DFT results

α-cristobalite SiO2(101) surface with 4.9 NH2 groups per nm², reaction Mo(CO)6 → Mo(CO)5* + CO, 10 Pa gas pressure, 1.63 nm² cell; transition-state theory on HSE06-D3(BJ)//r²SCAN+rVV10 (remark: r2SCAN+rVV10 missed its lab check on sticking probabilities; the slab has a lower form; the surface is metastable, as it has a lower form); Arrhenius activation energy E_a with the adsorbed state as initial state, T = 250 °C 1.12 eV; log10 of the rate constant from the adsorbed state in s⁻¹ at 250 °C 1.9; common logarithm of the rate coefficient for the reverse process (per second) at 250 °C 5.6; log10 of the reactive uptake coefficient at 250 °C -10.4
clean Ru(0001), reaction Ru(tmm)(CO)3 → Ru(tmm)(CO)2* + CO* (Ru(tmm)(CO)3 = tricarbonyl(trimethylenemethane)ruthenium) at a full inhibitor layer of (3-aminopropyl)triethoxysilane (bound by APTES → SiC9H22NO3* + ½ H2; 1.3 per nm²), less one molecule per cell,, 1.57 nm² surface unit cell; r²SCAN+rVV10 (remark: not checked against measurements); reaction energy from the separated reactants to the adsorbed products -4.17 eV